| crystal | case | functional | remark | Arrhenius activation energy of the reaction from the adsorbed state (250 °C) [eV] | log10 of the rate constant of the reaction from the adsorbed state in s⁻¹ (250 °C) | log10 of the forward rate per site in s⁻¹, ignoring the reverse reaction (250 °C) |
|---|---|---|---|---|---|---|
| amorphous RuO₂ film on Ru(0001) bearing 3.8 OH/nm² (model of the native oxide on Ru) | reaction AlMe2(OiPr) → AlMe(OiPr)* + Me* (AlMe2(OiPr) = isopropoxodimethylaluminium), in-plane cell area 1.57 nm², pressure of the gas 10 Pa | transition-state theory on rev-vdW-DF2//r2SCAN+rVV10 | this method missed its lab check on sticking probabilities; a higher saddle may lie on the way; a lower, reacted state exists; a structure isn't fully relaxed; its electronic state is in doubt; one patch of a glass that a learned potential made; the adsorbed molecule has a nearly broken bond; the reference surface relaxed to a lower form | 0.11 | 11.9 | 4.3 |